[r2SCAN+SOC] SrMgZnGe2 in I-4m2: energy of formation = -0.5 eV/atom